[HSE06] Hf0.5Zr0.5O2:(Sc,W) in the polar Pca2₁ phase, on 6.25% and 3.12% of cation sites respectively, zero stress, single Zr15Hf14Sc2WO64 SQS, single domain, axis 1 ∥ long axis, axis 3 ∥ P (fluorite reference) (remark: not checked against measurements): C11 = 330 GPa, C22 = 399 GPa, C33 = 393 GPa, C23 = 126 GPa, C13 = 89 GPa, C12 = 124 GPa
[rev-vdW-DF2] tricarbonyl(2,3-dimethylbutadiene)ruthenium adsorbed on bare θ-TaN(0001), ending in Ta, coverage 1.12 per nm², intact (remark: the same calculation in r2SCAN+rVV10 missed its lab check; the surface is metastable, as it has a lower form): adsorption energy E_ads (negative = exothermic) = -7.23 eV
[RPBE ΔSCF on r²SCAN+rVV10 geometries] adsorbate-free W (110) facet, Zn atom (in C2H5Zn; bonded to C, and to 3 W of the surface) of reacted ZnEt2 (split into C2H5Zn (on W) and C2H5 (on W)), surface coverage 0.88 nm⁻² (remark: not checked against measurements; other products may be lower): core-level Zn 2p3/2 binding-energy shift (relative to Zn bonded to 2 C in gaseous ZnEt2, after adding the adsorbate-free surface's work function) = -2.60 eV
[HSE06 ΔSCF on r²SCAN+rVV10 geometries] clean Si(100)-p(2×2) with buckled dimers, O atom (bonded to C; 4.3 Å above the adsorbate-free surface's top heavy atom; one of 3 alike) of intact adsorbed W(CO)6, surface coverage 0.85 nm⁻² (remark: its lab check passed, but had no case like this; at best metastable, as a reacted form is lower; less sure, as electrons probably drifted into a level that the hole pulls down): binding energy Eb of the oxygen 1s level with respect to the vacuum level of the surface without adsorbates (calibrated to one measured line) = 538.58 eV
[HSE06] ordered Sc0.125Al0.875N [Cm], point defect Fe_Sc, atomically ordered alloy (remark: this method missed its lab check): minimum stable charge q_min = -1 e
[PBE0-D3(BJ)] gaseous TeMe(NHtBu): Te-C bond length (central atom to ligand) = 2.131 angstrom, Te-N bond length (central atom to ligand) = 2.027 angstrom, IAO partial charge of the central Te atom = 0.43 e, Q_Bader of the central Te = 0.64 e
[r2SCAN] monoclinic (P21/c) Hf0.5Zr0.5O2 with La on 3.12% of the cation sites, Ga on 3.12% of the cation sites and compensating vacancies on 1.56% of the O sites, stress-free, one quasi-random Hf15Zr15LaGaO63 cell (remark: not checked against measurements): pseudocubic short-axis length = 5.141 angstrom, intermediate pseudo-cubic cell parameter = 5.195 angstrom, long-axis lattice parameter of the pseudocubic cell = 5.330 angstrom
[ωB97M-V//r²SCAN+rVV10] H-covered 4H-SiC(0001), reaction H(g) + H* → H2(g) (abstraction by a radical) at a surface Si atom, in-plane supercell area 0.98 nm² (remark: r2SCAN+rVV10 missed its lab check on barriers; no saddle was found): overall kinetic barrier for reaction and desorption (largest cumulative climb between any state and a later one) = 0.06 eV
[r2SCAN] amorphous Ga-Zn-O with Ga:Zn = 1:1, Zn atom (neighbours O at 1.88, 2.03, 2.03 and 2.06 Å; H at 2.00 Å; nearest metal Ga at 2.78 Å; 2.0 Å from the defect) at interstitial H (charge 0; as H on metal; nearest metals Zn at 1.7 Å, Zn at 2.0 Å, Ga at 3.0 Å, Ga at 3.1 Å and Ga at 3.1 Å) (remark: a learned potential made the glass; this form is never the stable one in HSE06): atomic s spin population ρs in the PAW sphere = -0.008 electrons, np↑ − np↓ within the atomic PAW sphere = -0.003 electrons, nd↑ − nd↓ in the atom's PAW sphere = 0.050 electrons
[ωB97M-V//r²SCAN+rVV10] SiMe3Cl adsorbed on bare Cu2O(111), coverage 0.81 per nm², reacted: split into SiC3H9 (on Cu and O) and Cl (on Cu), 1 Si-Cl bond opened (remark: not checked against measurements; other products may be lower): reactive adsorption energy from the gas (negative if exothermic) = -2.28 eV
[B2GP-PLYP-D3(BJ)//ωB97X-D3(BJ)] gaseous TaCl3I, name: trichloroiodotantalum (remark: not checked against measurements; probably a little low, as the bonds to iodine come out too short): vertical electron affinity = 1.61 eV, vertical electron detachment energy of the anion = 2.18 eV
[PBEsol on HSE06 geometries] HfO2 [Pca21], point defect V_O, charge -1, spin 1/2, on the O site with 4 Hf at a mean 2.18 Å, about C1 symmetry, nucleus: Hf with 6 O at 2.08 to 2.40 Å, with the most spin (remark: hardly checked against measurements for such a metal; the electron may be partly the host's own; the orbital term is left out, and may be large; the isotropic part lacks core polarization): ¹⁷⁷Hf isotropic hyperfine parameter a_iso = -0.72 MHz, axial part (A∥ − A_iso)/2 of the ¹⁷⁷Hf hyperfine tensor = 4.86 MHz
[ωB97M-V//ωB97X-D3(BJ)] gas-phase dissociation AsH2Me⁺ → AsH2 + CH3⁺ (remark: not checked against measurements): dissociation energy at 0 K = 3.42 eV
[rev-vdW-DF2] NH adsorbed on Al/Rh-terminated RhAl(110): Bader net charge Q_ads = -1.31 e, ΔΦ (after minus before adsorption) at one adsorbate per 1.01 nm² = -0.33 eV, maximum harmonic vibrational wavenumber of the adsorbate = 3386 1/cm
[r²SCAN-D4//ωB97X-D3(BJ)] gas-phase ion-pair production with cation rearrangement (e⁻ + Zr(SiH3)Cl3 → Zr(SiH3)Cl2⁺ + Cl⁻ + e⁻) (remark: not checked against measurements): thermodynamic threshold energy at 0 K = 8.63 eV
[HSE06 on r²SCAN geometries] amorphous In-Ga-O with In:Ga = 1:5, interstitial H (charge 0; as H on metal; nearest metals Ga at 2.1 Å, Ga at 2.1 Å, Ga at 2.6 Å, Ga at 3.0 Å and Ga at 3.1 Å) (remark: not checked against measurements; a learned potential made the glass; this form is never the stable one in HSE06): rms EPR linewidth ΔB_rms (whole pattern, In, Ga and H hyperfine structure) = 22.9 mT, standard deviation of the complete electron paramagnetic resonance line shape from hyperfine coupling to all indium, gallium and hydrogen nuclei but the single largest contributor = 7.3 mT, effective fraction of the ~180-atom cell over which the spin is delocalised (participation ratio) = 0.020
[TASK on r²SCAN geometries] heavily doped Si (Fd-3m) with Bi substituting for 0.463% of the host atoms (2.3×10²⁰ cm⁻³), neutral dopants arranged periodically, fixed undoped r2SCAN cell, without spin-orbit interaction (remark: not checked against measurements): dopant-induced shift of the lowest CBM sublevel = -0.066 eV, CB-edge spectral weight in the lowest split level = 46 %, ΔE of the second-lowest split CBM level (doped minus undoped) = -0.014 eV, spectral weight of the first excited sublevel of the split conduction band minimum (CBM) = 50 %
[r2SCAN] amorphous In-Ga-O with In:Ga = 1:2, O atom (bonded to 1 In and 2 Ga; 2.90 Å from the defect) at an O vacancy holding two H (charge 0; as two H on metals; the missing O was bonded to 1 In and 2 Ga; nearest metals Ga at 1.9 Å, In at 2.4 Å, In at 3.1 Å, Ga at 3.3 Å and Ga at 3.4 Å) (remark: such values missed their lab check; a learned potential made the glass; includes a lasting rearrangement of the glass): ¹⁷O quadrupole coupling constant (C_Q) = 5.77 MHz, asymmetry parameter of the nuclear quadrupole interaction = 0.52
[harmonic transition-state theory on rev-vdW-DF2] reaction AlH(dmap)* → Al(dmap)* + H* on Al/Ni-terminated NiAl(110), dmap: 1-dimethylamino-2-propoxide (remark: this method missed its lab check on barriers): log10 of the forward rate constant in s⁻¹ at 200 °C = 11.9, log10 of the forward rate constant in s⁻¹ at 300 °C = 12.3, log10 of the forward rate constant in s⁻¹ at 400 °C = 12.5, log10 of the reverse rate constant in s⁻¹ at 300 °C, per site at unit coverages = 11.3
[transition-state theory on RPBE//r²SCAN+rVV10] Si0.5Ge0.5(100)-(2×1), with one F on each dimer atom, etch step (*Si)2GeF2 → the surface without it + GeF2(g) (GeF2 leaving; once the site has reacted with 1 F2), at a site where one Ge atom starts bonded to F at 1.72, F at 1.77, Si at 2.39, Si at 2.40 Å, 1.22 nm² cell (remark: r2SCAN+rVV10 missed its lab check on barriers; one random arrangement of the alloy; the products lie above the transition state): lg(k/s⁻¹) for passage over the barrier at 25 °C = -16.8, lg(k/s⁻¹) for passage over the barrier at 250 °C = -3.7, lg(k/s⁻¹) for passage over the barrier at 600 °C = 3.3
[RPBE//rev-vdW-DF2] reaction Sc(cyclo[C(CH2)CHCHCHCH])* → Sc* + cyclo[C(CH2)CHCHCHCH]* on Al/Sc-terminated Al3Sc(111) precovered with 12.1 N per nm², slab cell with a surface area of 1.16 nm² (remark: the layer has a lower arrangement that the search missed; the surface itself rearranges; counts from the reactant's rearranged layer; the top may be too high, as its layer is in a higher form than the reactant's; may include a further rebuilding of the surface): ΔΔE_TS (covered − clean, each vs. gas phase) = -1.22 eV
[PBEsol] Zr-doped monoclinic (P21/c) HfO2 with 25% of the cation sites substituted, the dopants filling adjacent cation planes in turn, normal to the polar phase's c axis, Hf24Zr8O64 periodic cell, no epitaxial constraint, relaxed lattice (remark: not checked against measurements): total energy difference with respect to the polar Pca2_1 polymorph = -58.4 meV per formula unit
[scalar-relativistic Hartree-Fock] pair of neutral Ar and Fe atoms in vacuum, pair energy minus the sum of the isolated-atom energies, lowest state found (remark: not checked against measurements): interatomic potential energy U(r) at r = 1.8 Å = 5.061 eV, interatomic potential energy U(r) at r = 2 Å = 2.888 eV, interatomic potential energy U(r) at r = 2.2 Å = 1.791 eV, interatomic potential energy U(r) at r = 2.4 Å = 1.167 eV, interatomic potential energy U(r) at r = 2.6 Å = 0.782 eV, interatomic potential energy U(r) at r = 2.8 Å = 0.528 eV
[HSE06] interstitial H in amorphous In-Ga-Zn oxide (In:Ga:Zn = 3:1:2), mean over sites, Fermi level at the conduction band minimum, against ½H2 (remark: a learned potential made the glass; not checked against measurements): formation energy of the defect in the +1 charge state = -0.99 eV, defect formation energy for q = -1, with only the hydride counted at q = -1 = 1.25 eV